Calculated properties

Crystal, System, Functional, Remark, Result
amorphous InGaZnO4 (cooled at 270 K/ps), "O atom (bonded to 3 In; 2.79 Å from the defect) at an O vacancy holding two H (charge +2; as one H on metal and a hydroxyl; the missing O was bonded to 2 In, 1 Ga and 1 Zn; nearest metals Ga at 1.7 Å, Zn at 2.2 Å, In at 2.3 Å, In at 2.3 Å and In at 3.7 Å)", HSE06 on r2SCAN geometries, such values missed their lab check; a learned potential made the glass, ¹⁷O quadrupole coupling constant (C_Q) -4.31 MHz
a-InGaZnO (In:Ga:Zn = 3:2:1), "O atom (bonded to 3 In and 1 Ga at 1.85 to 2.25 Å), pristine structure from quench run 1", r2SCAN with semicore states, such values missed their lab check; a learned potential made the glass, ¹⁷O quadrupole coupling constant (C_Q) -2.70 MHz
a-InGaZnO (In:Ga:Zn = 4:2:3), "O atom (bonded to 3 In and 1 Ga; 3.08 Å from the defect) at an O vacancy holding one H (charge -1; as H on metal; the missing O was bonded to 2 In and 2 Zn; nearest metals In at 2.1 Å, Zn at 2.2 Å, Zn at 2.3 Å, In at 2.4 Å and In at 2.8 Å)", HSE06 on r2SCAN geometries, "such values missed their lab check; a learned potential made the glass; it may ionize in a larger cell; metals trap two of the electrons, and in HSE06 such forms are almost never as stable as charge +1; the sign means little, as η is near 1", ¹⁷O quadrupole coupling constant (C_Q) -2.90 MHz
a-InZnO (In:Zn = 1:1), "O atom (bonded to 2 In and 1 Zn at 1.96 to 2.14 Å), pristine structure from quench run 1", LAK on r2SCAN geometries, such values missed their lab check; a learned potential made the glass, ¹⁷O quadrupole coupling constant (C_Q) 3.93 MHz
a-InGaZnO (In:Ga:Zn = 3:1:2), "O atom (bonded to 1 In and 2 Ga; 2.91 Å from the defect) at an O vacancy (charge 0; the missing O was bonded to 2 In and 1 Ga; nearest metals Ga at 1.5 Å, In at 1.8 Å, In at 2.5 Å, Ga at 3.4 Å and Zn at 3.5 Å)", HSE06 on r2SCAN geometries, such values missed their lab check; a learned potential made the glass, ¹⁷O quadrupole coupling constant (C_Q) 5.12 MHz
a-InZnO (In:Zn = 1:3), "O atom (bonded to 2 In and 2 Zn; 3.09 Å from the defect) at an O vacancy holding one H (charge -1; as H on metal; the missing O was bonded to 1 In and 3 Zn; nearest metals In at 1.4 Å, Zn at 1.8 Å, Zn at 2.1 Å, Zn at 2.7 Å and Zn at 3.3 Å)", r2SCAN, "such values missed their lab check; a learned potential made the glass; it may ionize in a larger cell; metals trap two of the electrons, and in HSE06 such forms are almost never as stable as charge +1; the sign means little, as η is near 1", ¹⁷O quadrupole coupling constant (C_Q) -1.52 MHz; ηQ 0.91
a-InGaZnO (In:Ga:Zn = 1:1:2), "O atom (bonded to 1 In and 3 Zn; 2.69 Å from the defect) at an O vacancy holding two H (charge 0; as two H on metals; the missing O was bonded to 1 In and 3 Zn; nearest metals Zn at 1.8 Å, In at 2.1 Å, Zn at 2.1 Å, Zn at 2.6 Å and Zn at 3.5 Å)", r2SCAN, such values missed their lab check; a learned potential made the glass, ¹⁷O quadrupole coupling constant (C_Q) -1.39 MHz; ηQ 0.71
a-InGaZnO (In:Ga:Zn = 1:3:6), "O atom (bonded to 2 In and 1 Zn; to 1 In and 2 Zn without the defect; 1.62 Å from the defect) at interstitial H (charge -1; as a hydroxyl; nearest metals Zn at 2.4 Å, Zn at 2.7 Å, In at 2.7 Å, In at 2.7 Å and In at 2.8 Å)", r2SCAN, "such values missed their lab check; a learned potential made the glass; metals trap two of the electrons, and in HSE06 such forms are almost never as stable as charge +1; includes a lasting rearrangement of the glass; the sign means little, as η is near 1", ¹⁷O quadrupole coupling constant (C_Q) -3.80 MHz; ηQ 0.96